Simulation summary

## NCO⁺ + Sb(NCO)2 + 2e⁻ fragmentation channel of gas-phase Sb(NCO)3 under electron impact
PBE0-D3(BJ)//ωB97X-D3(BJ) results
remark: not checked against measurements
minimum energy thermochemically required for the reaction at 0 K: 15.07 eV

## amorphous In-Ga-Zn oxide (In:Ga:Zn = 1:3:6), Zn atom (bonded to 4 O at 1.92 to 2.04 Å), defect-free, quenched sample 6
LAK on r²SCAN geometries results
remark: such values missed their lab check; a learned potential made the glass
⁶⁷Zn quadrupole coupling constant (C_Q): 28.0 MHz

## amorphous indium gallium oxide with an atomic In:Ga ratio of 1:2, In atom (bonded to 5 O; 3.43 Å from the defect) at interstitial H (charge +1; as a hydroxyl; nearest metals Ga at 2.3 Å, Ga at 2.7 Å, In at 2.7 Å, Ga at 2.8 Å and Ga at 2.9 Å)
LAK on r²SCAN geometries results
remark: such values missed their lab check, which had only other elements; a learned potential made the glass; includes a lasting rearrangement of the glass
¹¹⁵In nuclear quadrupole coupling constant (C_Q): 173 MHz

## zircon-type hafnium silicate, Ni_Hf, total magnetization (μB): 2 for q = -2, 1 for q = -3
r2SCAN results
remark: this method missed its lab check
(3-/2-) level relative to the valence band maximum: 5.81 eV
(3-/2-) level's depth below the conduction band minimum: 0.18 eV

## bare amorphous InGaZnO4, surface In atom (bonded to 3 O, and to N of the adsorbate; 1.0 Å below the adsorbate-free surface's top heavy atom) beside the adsorbed product of the step Hf(NMe2)3* → Hf(NMe2)2* + NMe2* (earlier: Hf(NMe2)4 dissociates at its bond to NMe2), coverage 0.86 per nm²
PBEsol ΔSCF on r²SCAN+rVV10 geometries results
remark: its lab check passed, but had no case like this; one small patch, and a learned potential made the glass; its calibration, in a metal, may not carry over; the product may have lower forms
BE(In 3d5/2) relative to E_vac of the surface prior to adsorption (single-line experimental calibration): 450.18 eV

## single Sr atom on freestanding 1H-phase WS2 monolayer with both S atoms removed from each of two neighbouring columns, adatom binding site, substrate supercell of 77 atoms
r²SCAN+rVV10 results
E_HOMO vs. vacuum level on the side with the atom: -4.57 eV
absolute LUMO level on the vacuum scale, atom side: -3.83 eV

## gas-phase oxidative addition Ru(cymene) + PH3 → RuH(cymene)(PH2), cymene: p-cymene
ωB97X-D3(BJ) results
separation between the P and H atoms of the second reactant's reacting bond: 1.42 Å
Mayer bond order of the reacting P-H bond in the second reactant: 0.98
Hirshfeld (stockholder) charge of phosphorus in the second reactant: 0.02 e

## the reaction MoO2Br2* → MoOBr2* + O* on Si-terminated Mo3Si(110) precovered with 5.9 I per nm², 1.35 nm² cell
harmonic transition-state theory on RPBE//rev-vdW-DF2 results
remark: the layer rearranges into a higher form than its reference, and a lower one may exist; may be too fast, as any rise to the separated fragments isn't counted; the reactant is unbound in this method, so this means little
log10 of the rate constant of the forward reaction in s⁻¹ at 200 °C: 8.7
log10 of the rate constant of the forward reaction in s⁻¹ at 300 °C: 9.4
log10 of the rate constant of the forward reaction in s⁻¹ at 400 °C: 10.0

## a free-standing (111) film of 6 cation layers cut from polar orthorhombic (Pca21) Hf0.5Zr0.5O2, polar axis c, Hf and Zr in alternate planes, with 1 × (OH⁻ added on the positive face and H⁺ added on the negative face), doped with 1 Ge for Hf per 45 Å² cell, dopants in the outermost cation layer at the polarization's negative face
r²SCAN on r²SCAN+rVV10 geometries results
remark: the same calculation in r2SCAN+rVV10 missed its lab check; includes a lasting rearrangement of the host
segregation energy per Ge atom from the film center, negative if favored: -0.643 eV per Ge

## amorphous In-Ga-Zn oxide (In:Ga:Zn = 2:3:1), O atom (neighbours Ga at 1.93 Å (which has 4 O), In at 2.22 Å (6 O), Zn at 2.22 Å (4 O), In at 2.34 Å (6 O); 3.91 Å from the defect) at an O vacancy (charge +2; the missing O was bonded to 1 In and 2 Ga; nearest metals In at 1.9 Å, Ga at 2.5 Å, Ga at 2.6 Å, Ga at 3.0 Å and Ga at 3.3 Å), 1 eV broadening, energy scale calibrated to ZnO's measured peak
LAK with a full core hole on r²SCAN geometries results
remark: such values missed their lab check; a learned potential made the glass
O K-edge onset energy (σ = 0.25 Mb): 532.03 eV
E_centroid (O K-edge XAS, 528–548 eV): 537.71 eV
energy of the sole O K-edge XANES peak: 533.4 eV

## polar orthorhombic hafnia (Pca21), Sr_Hf, charge -1, spin 1/2, about C1 symmetry, nucleus: Hf with 7 O at 2.01 to 2.32 Å, 2.08 Å from the atom with the most spin
HSE06 results
remark: this charge is never the stable one; the electron may be partly the host's own
Voronoi atomic spin population ρ: -0.012 electrons
site-projected net spin of s character (PAW sphere): -0.001 electrons
atomic p spin population ρ_p (PAW sphere): -0.001 electrons
d contribution to the site's PAW-sphere spin magnetisation: -0.011 electrons

## magnesium oxide, Ga_Mg–Ti_Mg center, ground-state structure at each charge state q
DD-r²SCAN results
remark: the supercell may bias an open shell's anisotropy; not checked against measurements
lowest of the three principal elastic dipole components, charge +1, Fermi level pinned to the VBM (positive = lattice dilation): 3.1 eV
middle eigenvalue of the elastic dipole tensor, charge state +1, E_F at the valence band maximum (positive for lattice expansion): 3.3 eV
largest elastic dipole eigenvalue at charge +1, Fermi energy at the valence-band maximum (positive if the lattice expands): 5.3 eV

## bilayer of α-In2Se3-type Al2Te3 (fourfold side up) on α-In2Se3-type Al2Te3 (fourfold side down) in AbBcA CaBbC stacking, sites labeled bottom to top, uppercase for anions and lowercase for cations
HSE06 on r²SCAN+rVV10 geometries results
remark: not checked against measurements
theoretical energy gap: 1.3 eV

## OH⁻ attack on a Ge(OH)3-OGe(OH)3 cluster representing GeO2 with Ge–O bond rupture in aqueous medium, 1 M etchant, 6 more waters treated explicitly, associative channel
ωB97M-V/C-PCM//B3LYP-D4 results
remark: this method missed its lab check
Gibbs free energy of activation ΔG‡ at 25 °C for the greatest climb from the reactants or any previously reached minimum: 21.6 kJ mol⁻¹
log10 k (Eyring, per bond, k in s⁻¹, 25 °C, 1 M etchant): 9.0

## initially clean Cu(111) with 9.1 H atoms added per nm², recoil ejection of H from the surface, outward normal impulse on an outermost hydrogen atom bound to the surface via 3 copper neighbors, 0.66 nm² simulation cell at 0 K
PBEsol on r²SCAN geometries results
remark: the same calculation in r2SCAN missed its lab check on differences between elements' cohesive energies
neutral H removal energy at frozen geometry: 2.73 eV

## ordered Hf0.5Zr0.5O2 (P21), Cr_i, alloy with an ordered atomic arrangement
HSE06 results
remark: a lower state may be missing; less sure for a partly filled d or f shell; the host's gap may be too narrow; this method missed its lab check
(3+/4+) level relative to the valence band maximum: 0.78 eV
(3+/4+) level's depth below the conduction band minimum: 4.96 eV
(2+/3+) level relative to the valence band maximum: 3.54 eV
(2+/3+) level's depth below the conduction band minimum: 2.19 eV
(+/2+) level relative to the valence band maximum: 4.08 eV
(+/2+) level's depth below the conduction band minimum: 1.66 eV

## short-circuited Mo(110)/HfO2(001)/Mo(110) capacitor with a polar Pca2_1 film, 8 cation planes thick, bcc Mo strained to fit the film, abrupt single-domain model, polarization counted from cubic fluorite, with 1 O removed for each outermost cation at its top interface, polarized toward the top interface
LDA on r²SCAN+rVV10 geometries results
remark: not checked against measurements; an energy is sensitive to the k-mesh; includes any change in the interface's reconstruction
formation energy of the O-deficient interface from the stoichiometric one, referenced to O2 at 0 K without correction: 5.03 eV per O removed

## the gas-phase dissociative electron attachment e⁻ + Nb(tBu)F4 → Nb(tBu)F3⁻ + F
ωB97M-V//ωB97X-D3(BJ) results
remark: not checked against measurements; a ground state's spin is unsure
minimum energy thermochemically required for the reaction at 0 K: 4.30 eV

## gaseous SbMe2(NHtBu), name: (tert-butylamido)dimethylantimony
ωB97X-D3(BJ) results
shortest central atom–ligand distance d(Sb–C): 2.133 Å
largest Sb–C separation between centre and ligand: 2.146 Å
distance between the antimony and nitrogen atoms: 2.030 Å
θ(C–Sb–C): 94 degrees
C-Sb-N bond angle (min.): 93 degrees
θ_max(C–Sb–N): 99 degrees

## wurtzite AlN (P63mc), Zr on Al's site next to interstitial N, charge -1, spin 1/2, about C1 symmetry, nucleus: Al with 4 N at 1.76 to 1.91 Å, 3.36 Å from the atom with the most spin
PBEsol on HSE06 geometries results
remark: this charge is never the stable one; the isotropic part lacks core polarization
²⁷Al isotropic hyperfine coupling constant: -15.1 MHz
²⁷Al dipolar hyperfine coupling b (A_∥ = a_iso + 2b): 1.51 MHz

## cubic Y2O3 (Ia-3), Ge on Y's site, on the Y site with 6 O neighbours at a mean 2.28 Å, net spin 1 μB at charge -2 and 0 μB at charge -3
r2SCAN results
remark: this method missed its lab check
(3-/2-) level relative to the valence band maximum: 4.54 eV
(3-/2-) level's depth below the conduction band minimum: 0.13 eV

## Zr(NEtMe)4 adsorbed on Si0.5Ge0.5(100), with OH on each dimer's Si and H on its Ge, on alternate sides of the row, molecular adsorbate, areal density 0.41 nm⁻²
HSE06-D3//r²SCAN+rVV10 results
remark: not checked against measurements; one random arrangement of the alloy; at best metastable, as a reacted form is lower in r2SCAN+rVV10
E_slab+ads − E_slab − E_ads,free: -1.11 eV

## zinc-blende AlAs (F-43m), C on As's site next to interstitial H, charge -2
r2SCAN results
remark: such values missed their lab check; one k-point can split like atoms by about 0.3 eV
initial-state E_B(defective) − E_B(pristine) for As 3d, averaged over 2 atoms 3.2 Å from the defect center: -0.75 eV
initial-state E_B(defective) − E_B(pristine) for As 3d, averaged over 2 atoms 3.3 Å from the defect center: -0.75 eV
initial-state E_B(defective) − E_B(pristine) for As 3d, averaged over 2 atoms 4.0 Å from the defect center: -0.82 eV
initial-state As 3d core-level shift ΔE_B with respect to the perfect crystal for the atom at 4.5 Å from the defect centre: -0.52 eV
initial-state As 3d core-level shift ΔE_B with respect to the perfect crystal for the atom at 4.8 Å from the defect centre: -0.61 eV

## Ru(Me-amd)(CO) adsorbed on Ru(10-15) precovered with 11.8 O per nm², 1.35 nm² cell, Me-amd: N,N'-dimethylacetamidinate
rev-vdW-DF2 results
remark: this method missed its lab check on clean surfaces; the search may have missed a lower arrangement of the layer
formation energy relative to Ru(s), CH4(g), NH3(g), H2O(g) and H2(g): 5.70 eV

## clean α-Al2O3(1-102), surface Al atom (bonded to 5 O, and to O of the adsorbate; 0.2 Å below the adsorbate-free surface's top heavy atom) beside intact adsorbed MeOH, at a coverage of 0.82/nm²
HSE06 ΔSCF on r²SCAN+rVV10 geometries results
remark: its calibration, in a metal, may not carry over
BE(Al 2p3/2) relative to E_vac of the surface prior to adsorption (single-line experimental calibration): 79.19 eV

## alpha-quartz silica (P3221), S_O–V_Si center, charge -1, spin 1/2, about C1 symmetry, nucleus: O with 1 S at 1.63 Å and 1 Si at 1.65 Å, 1.63 Å from the atom with the most spin
r²SCAN on HSE06 geometries results
remark: this charge is never the stable one
¹⁷O C_Q: -9.86 MHz
Voronoi atomic spin population ρ: 0.074 electrons

## Cl-covered Ge(110), reaction GeCl2(g) + Cl* → GeCl3* (insertion in a surface bond) at a surface Ge atom, 1.36 nm² cell
r²SCAN+rVV10 results
remark: includes the strain of a crowded layer
d(Ge–Ge) at the TS (bond formed): 2.60 Å
transition-state interatomic distance of the Ge–Cl bond made in the reaction: 2.37 Å
d(Ge–Cl) at the TS (bond cleaved): 2.69 Å
lower bound on the size of the imaginary frequency along the reaction coordinate at the TS: 88 cm^-1

## gallium arsenide, Se_As–V_Ga center, ground-state structure at each charge state q
HSE06 results
lowest of the three principal elastic dipole components, charge -1, Fermi level pinned to the VBM (positive = lattice dilation): -8.9 eV
middle eigenvalue of the elastic dipole tensor, charge state -1, E_F at the valence band maximum (positive for lattice expansion): -3.7 eV
largest elastic dipole eigenvalue at charge -1, Fermi energy at the valence-band maximum (positive if the lattice expands): -2.4 eV

## the aqueous oxidation of the Si-H bond of Si(SiH3)F2-H (a cluster model of silicon) by peracetic acid with HF, 3 further explicit waters, etchant at 1 mol/L, its parts already together, multistep oxidation
LC-ωPBE-D3(BJ)/SMD//B3LYP-D4 results
remark: this method missed its lab check; the change with temperature is unreliable
log₁₀(k_TST/s⁻¹) per bond (80 °C, [preassociated etchant] = 1 M): -2.1

## a regular Si-N bond near the interface of Si3N4 on Si(001), 1.8 Å into the amorphous Si3N4 from interface 1, total charge 0, reaction: among the atoms of Si-N + H2, a step that breaks H-H and forms Si-H, Si-H and N-H
r²SCAN+rVV10 results
remark: one path at one site in one model; not checked against measurements
energy of the final state relative to the initial state: 1.12 eV

## SiH2I2* on CsCl-structured RuSi(110), Ru/Si-terminated, precovered with 5.1 I nm⁻², 0.97 nm² surface supercell
rev-vdW-DF2 results
smallest bond length between I of the adsorbate and Ru of the surface: 2.83 Å
max. I-Si bond length (adsorbate): 2.52 Å
max. Si-H bond length (adsorbate): 1.49 Å

## P vacancy near the interface between Al2O3 and In-terminated InP(001), 2.0 Å into the InP from interface 1, the upper cation-terminated (001) face of InP against Al2O3, site bonded to 4 In
r2SCAN results
remark: one site in one model; a metastable level in HSE06; the same calculation in HSE06 missed its lab check
ε(+3/+2) − E_VBM, InP: 0.24 eV